We ran LDA on the (101̄0) facet of indium hafnium nitride (InHf₃N₂) (space group #194) and found that its work function φ is 3.73 eV. When the (130) facet of yttrium nickel silicide (YNi₄Si) (space group #65) (spin-restricted) is calculated with r2SCAN, the work function φ is 4.25 eV. We ran r2SCAN on the (011) facet of calcium palladium silicide (CaPd₂Si) (space group #62) and found that its work function φ is 2.66 eV. We ran r2SCAN on the (111) facet of Pr-Pt-Zn compound PrPt₂Zn₄ (space group #136) and found that its work function φ is 3.62 eV. When the (101) surface of VW (space group Cmmm) is calculated with r2SCAN, the work function φ is 4.15 eV. We ran r²SCAN+rVV10 on the (010) surface of NbWS4 (space group Pmmn) and found that its work function φ is 6.12 eV. We ran r2SCAN on the (110) surface of TiTa2B2 (space group P4/mbm) and found that its work function φ is 3.64 eV. We ran r2SCAN on the (332) facet of nickel boride (Ni₂B) (space group #140) (spin-restricted) and found that its work function φ is 5.06 eV. We ran LDA on the (110) facet of Y₈C₃O₂ (space group #12) and found that its work function φ is 3.14 eV. When the (001) facet of Mg-Al compound Mg₄Al (space group #12) is calculated with r²SCAN+rVV10, the work function φ is 3.78 eV. When the (001) facet of Zr₂Se₂S (space group #12) is calculated with r2SCAN, the work function φ is 3.34 eV. When the (011̄) facet of hafnium molybdenum oxide (Hf₂MoO₆) (space group #2) is calculated with r²SCAN+rVV10, the work function φ is 4.67 eV.